DFT results

1. La2Rh4ZnIn5 [Cmmm]: PET-OMat-S (machine-learned potential) mean atomic volume 21 Å³/atom
2. GaAlNAs [R3m]: HSE06 mean atomic volume 16 Å³/atom
3. AgCuIn [I4mm], -4.5% biaxial strain parallel to (100): PET-MAD-S 1.6 (machine-learned potential) mean atomic volume 17 Å³/atom
4. potassium hexafluorotantalate [Fm-3m]: HSE06 computed E_gap 8.7 eV
5. V3Se [Pm-3n]: HSE03 mean atomic volume 13 Å³/atom
6. Cd3Hg3Se5Te [P3m1]: PBEsol K0 50 GPa
7. LaYMo2N6 [Amm2]: PBEsol lowest zone-centre optic mode frequency (negative when imaginary) 83.96 cm-1
8. BaAgZnAs2 [I-4m2], with the lattice vectors of BaCuZnAs2: HISS+SOC computed E_gap 0.0 eV
9. B3N2As [P3m1], pressure: 6 GPa: HSE06 computed E_gap 0.0 eV
10. Zn2OCl2 [P-3m1]: LDA (remark: without LO-TO splitting) highest Γ-point phonon frequency 412 cm-1
11. Cu3Ag [I4/mmm]: r²SCAN+rVV10 formation energy from the elements 0.1 eV atom⁻¹
12. HfThF8 [I-4m2]: HSE06 mean atomic volume 14 Å³/atom